monoclinic Sn5CdSe6 (C2/m, no. 12) was studied in BEEF-vdW, where its calculated Eg equals 0.21 eV.
Cu_Rh in orthorhombic MgZrRh (Pnma, no. 62) (site fraction 1/8) was studied in r²SCAN+rVV10, where its electronic density of states near the Fermi level (within about 0.4 eV) equals 0.578 states/eV per atom.
The (101) surface of W3MoCr2 (P4/mmm) (8.7 Å film) was studied in r2SCAN, where its electronic density of states near the Fermi level (within about 0.2 eV) equals 0.894 states/eV per atom.
Neutral Ru_Ir in orthorhombic RuIrO4 (Cmmm, no. 65) (supercell of 24 atoms) was studied in optB86b-vdW, where its electronic density of states near the Fermi level (within about 0.4 eV) equals 0.538 states/eV per atom.
Be_Al in cubic manganese aluminum (Pm-3m, no. 221) (site fraction 1/16) was studied in HISS, where its electronic density of states near the Fermi level (within about 0.4 eV) equals 0.258 states/eV per atom, its spin polarization around the Fermi energy equals -49.70 %, its cell spin magnetic moment equals 60.64 μB and its largest atomic spin magnetic moment equals 4.083 μB.
Within HSE06, a sheet of InSiS3 is found to have an E_vac − E_CBM of 4.25 eV.
a (100)-oriented tetragonal MgAg2SiS4 surface (I-42m, no. 121) (film thickness 11.0 Å) was studied in r²SCAN+D3(BJ), where its IP equals 6.50 eV.
Ta4CrRh (P2/m) was studied in HSE06, where its volume equals 16.2 Å^3/atom.